First-principles data

Calculations on the sodium–scandium neutral-atom pair in isolation (lowest electronic state found, relative to the separate atoms) with scalar-relativistic CCSD(T) (remark: not checked against measurements) yield an interaction energy (2.6 Å apart) of 0.545 eV and an interaction energy (2.8 Å apart) of 0.196 eV. Calculations on the gas-phase dissociative ionization e⁻ + PCl2(SMe) → PCl2 + SMe⁺ + 2 e⁻ with r2SCAN-D4//ωB97X-D3(BJ) (remark: not checked against measurements) yield a thermochemical threshold energy at 0 K of 11.61 eV. Calculations on the dissociative attachment of a free electron to CH3 (gas phase, products CH2⁻ and H) with r2SCAN-D4//ωB97X-D3(BJ) (remark: not checked against measurements) yield a thermochemical threshold energy at 0 K of 4.09 eV. Calculations on one Ne atom in amorphous phase of Si3N4 with r2SCAN on r2SCAN+rVV10 geometries (remark: not checked against measurements; a learned potential made the glass; in some cells the top is approximate, as no saddle converged) yield a barrier to permeation (highest point of the easiest path through the glass, relative to the free gas, median over 5 cells) of 4.52 eV and a barrier to diffusion (highest point of the easiest path through the glass, relative to the lowest site, median over 5 cells) of 4.12 eV. Calculations on wurtzite AlN with Zn on 4.17% of the cation sites and Sn on 4.17% of the cation sites (stress-free, one quasi-random Al44Zn2Sn2N48 cell) with HSE06 hybrid DFT (remark: not checked against measurements) yield a lattice constant a of 3.126 Å and a lattice constant c of 5.010 Å. Calculations on the fragmentation of adsorbed CHCHCHCCH into CHCHCH and CHC adspecies on Al-terminated RuAl(100) with rev-vdW-DF2 yield a C-C distance in the transition state (breaking bond) of 2.29 Å, a magnitude of the transition state's imaginary frequency (rigid slab) of 266 cm-1, a net Bader charge on the adsorbate in the transition state of -3.32 e and a zero-point correction to the forward barrier of -0.09 eV. Calculations on the first transition state in the aqueous cleavage of the Si-Si bond of Si(SiH3)F2-SiH3 (a cluster model of silicon) by HF (4 further explicit waters, etchant at 1 mol/L, associative path; at this point: Si-F forms and H transfer) with B3LYP-D4/C-PCM yield a Si-Si distance (bond to the leaving group) of 2.347 Å, a magnitude of the imaginary frequency of 105 cm-1, a Si-F distance (forming bond) of 2.489 Å and an angle between the forming bond and the bond to the leaving group of 74 degrees. Calculations on SiHF3 adsorbate on Mo5Si3(110), Si-terminated with rev-vdW-DF2 (remark: this method missed its lab check; some starts fell apart, so it may be short-lived) yield an adsorption energy (negative if bound) of -0.23 eV and a formation energy (against HF(g), SiH4(g) and H2(g)) of -4.14 eV.